Computed values

RhH(PF₃)₂ adsorbed on the Rh(111) surface | RPBE//rev-vdW-DF2 (remark: the same calculation in rev-vdW-DF2 missed its lab check; a bond is so stretched that an adsorbate may be little more than its pieces; a ligand is bound by another atom than usual) | formation energy referenced to solid Rh and gas-phase HF, PH₃ and H₂ -3.40 eV
near-interface oxygen vacancy in a-Al₂O₃/a-InGaZnO₄, 5.1 Å into the amorphous InGaZnO4 from interface 1, at a site bonded to 2 Ga + 2 Zn, Fermi level at the VBM of amorphous InGaZnO4, against O2 molecules | HISS (remark: one site in one model; not checked against measurements) | formation energy for a defect charge of +1 1.54 eV | formation energy for a defect charge of 0 4.46 eV
SiHOC(CF3)(CHC(CF3)(O)) adsorbed on Cu(111) | RPBE//rev-vdW-DF2 (remark: the same calculation in rev-vdW-DF2 missed its lab check) | formation energy referenced to gas-phase H₂O, CH₄, SiH₄, HF and H₂ 12.67 eV
cyclo[CH(O)CHCHCHCHCH] adsorbed on Ru(10-15) | r²SCAN+rVV10//rev-vdW-DF2 (remark: the same calculation in rev-vdW-DF2 missed its lab check) | E_f [H₂O(g)/CH₄(g)/H₂(g) reference] 5.01 eV
SiN/Mo₃Si(110) (Si-terminated) | rev-vdW-DF2 (remark: this method missed its lab check) | E_f [NH₃(g)/SiH₄(g)/H₂(g) reference] -0.50 eV
one H trapped in an O vacancy in amorphous InGaZnO₄, mean over 3 sites with 2 In + 1 Ga + 1 Zn around the site, Fermi level at the conduction band minimum, against ½O2 and ½H2 | HSE06 (remark: a learned potential made the glass; not checked against measurements; some of its traps are shallow in r2SCAN, and may ionise in a larger cell) | energy of formation for charge state -1 4.47 eV
AlO adsorbed on the Mo(110) surface | r²SCAN+rVV10//rev-vdW-DF2 (remark: the same calculation in rev-vdW-DF2 missed its lab check) | formation energy, ΔE_form, using solid Al, H₂O gas and H₂ gas as references -2.06 eV
adsorbed SiHCl₂ on CoSi(100) (mixed Co/Si termination, Co precoverage 20.5 nm⁻²), 1.17 nm² cell | RPBE//rev-vdW-DF2 (remark: the same calculation in rev-vdW-DF2 missed its lab check on clean surfaces; an adsorbed state may be short-lived) | E_f [HCl(g)/SiH₄(g)/H₂(g) reference] -2.54 eV | adsorption energy difference from the bare surface (positive if weaker) -0.53 eV
self-trapped-hole peroxide center with net charge +2 in amorphous In-Ga mixed oxide ([In]:[Ga] = 1:2), on atoms within a few Å of an O site at the top of the valence band, originally bonded to Ga at 1.87 Å, In at 2.02 Å, In at 2.05 Å, Fermi level at the conduction band minimum, against the perfect film | r2SCAN (remark: a learned potential made the glass; not checked against measurements, and a related check on crystals missed; one site in one model) | energy of formation for charge state +2 2.63 eV
CH₃CH₂C on the Al/Sc-terminated (111) surface of Al₃Sc | RPBE//rev-vdW-DF2 (remark: the same calculation in rev-vdW-DF2 missed its lab check) | formation energy ΔE_f with respect to gaseous CH₄ and H₂ 3.52 eV
F_O in amorphous In-Ga-Zn-O (In:Ga:Zn = 2:1:1), mean over sites, Fermi level at the conduction band minimum, against ½F2 and ½O2 | r2SCAN (remark: a learned potential made the glass; not checked against measurements; some sites trap no further electrons) | energy of formation for charge state +1 -1.08 eV
Ni(CH3CH(CH2)NCHCHNCH(CH3)CH3) adsorbed on Ni-terminated δ-Ni2Si(100) (axes b < a < c) | RPBE//rev-vdW-DF2 (remark: the same calculation in rev-vdW-DF2 missed its lab check) | formation energy referenced to solid Ni and gas-phase CH₄, NH₃ and H₂ 10.09 eV
one added water molecule (whole or as two hydroxyls) in amorphous In-Ga-Zn oxide (In:Ga:Zn = 2:1:2), at a site beside a void where it rests at charge 0 as a whole molecule, with O bonded to Zn at 2.07 Å, Fermi level at the conduction band minimum, against water vapour | HSE06 (relaxed in HSE06) (remark: a learned potential made the glass; not checked against measurements, and a related check on crystals missed; without dispersion; one site in one model; the glass itself moved as HSE06 relaxed it) | energy of formation for charge state 0 -0.26 eV
one added water molecule (whole or as two hydroxyls) in amorphous In-Ga-Zn oxide (In:Ga:Zn = 1:2:1), at a site beside a void where it rests at charge 0 as two hydroxyls, with O bonded to Ga at 1.83 Å, In at 2.09 Å, and O bonded to In at 2.13 Å, In at 2.28 Å, Fermi level at the conduction band minimum, against water vapour | DD-PBE0 (remark: a learned potential made the glass; not checked against measurements, and a related check on crystals missed; without dispersion; one site in one model) | energy of formation for charge state 0 -0.98 eV
cyclo[CCCH2CH2CCCH2CH2] adsorbed on Ir(211) | optB88-vdW//rev-vdW-DF2 (remark: the same calculation in rev-vdW-DF2 missed its lab check) | formation energy ΔE_f with respect to gaseous CH₄ and H₂ 6.66 eV
cyclo[CCH₂CHCHCHCH₂CH₂CH] on Si-terminated IrSi(011) (axes b < a < c) | rev-vdW-DF2 (remark: this method missed its lab check) | formation energy ΔE_f with respect to gaseous CH₄ and H₂ 7.52 eV
SiClI₂–TiSi₂(131) adsorption system (Strukturbericht C54 substrate, Si/Ti termination, Miller indices in the a < b < c setting) | rev-vdW-DF2 (remark: this method missed its lab check; some starts fell apart, so it may be short-lived) | formation energy ΔE_f with respect to gaseous HCl, SiH₄, HI and H₂ -4.83 eV
N₂_i molecule in a-In-Ga-Zn-O at an In:Ga:Zn atomic ratio of 1:3:2, at a site beside a void where it rests at charge 0 as an N2 molecule, with N bonded to no metal, and N bonded to no metal, Fermi level at the conduction band minimum, against N2 gas | DD-PBE0 (remark: a learned potential made the glass; not checked against measurements; without dispersion; one site in one model) | energy of formation for charge state 0 1.17 eV
NiCl adsorbed on Al/Ni-terminated NiAl(110) precovered with 7.5 Al(CH3) per nm², 0.94 nm² cell | optB88-vdW//rev-vdW-DF2 (remark: the same calculation in rev-vdW-DF2 missed its lab check on clean surfaces; the layer rearranges into a higher form than its reference, and a lower one may exist; an adsorbed state may be short-lived) | formation energy, ΔE_form, using solid Ni, HCl gas and H₂ gas as references -0.44 eV | adsorption energy difference from the bare surface (positive if weaker) 0.15 eV
cyclic adsorbate cyclo[C(CH₃)CH₂CH₂CHCH] on a Pt(111) slab | rev-vdW-DF2 (remark: this method missed its lab check) | formation energy ΔE_f with respect to gaseous CH₄ and H₂ 3.86 eV
O₂ interstitial in amorphous In₂O₃, at a site beside a void where it rests at charge 0 as a triplet O2 molecule, with O bonded to In at 2.50 Å, and O bonded to no metal, Fermi level at the conduction band minimum, against O2 gas | DD-PBE0 (remark: a learned potential made the glass; not checked against measurements, and a related check on crystals missed; without dispersion; one site in one model; includes a lasting rearrangement of the glass) | energy of formation for charge state -2 -0.44 eV
hydrogen interstitial (H_i) in amorphous In-Zn oxide with In:Zn = 1:5, mean over sites, Fermi level at the conduction band minimum, against ½H2 | DD-PBE0 (remark: a learned potential made the glass; not checked against measurements; some of its traps are shallow in r2SCAN, and may ionise in a larger cell) | energy of formation for charge state -1 0.52 eV
SiF₂N(CH₃)₂ on Si-terminated tetragonal WSi₂(112) | RPBE//rev-vdW-DF2 (remark: the same calculation in rev-vdW-DF2 missed its lab check) | formation energy referenced to gas-phase CH₄, NH₃, SiH₄, HF and H₂ -0.92 eV
interstitial H near the interface of monoclinic HfO2(001) on amorphous SiO2, 1.5 Å into the amorphous SiO2 from interface 1, bonded to 1 O at charge +1, bonded to 1 Hf + 1 Si at charge -1, Fermi level at the VBM of monoclinic HfO2, against H2 molecules | HISS (remark: one site in one model; not checked against measurements) | formation energy for a defect charge of +1 -4.11 eV | formation energy for a defect charge of -1 5.21 eV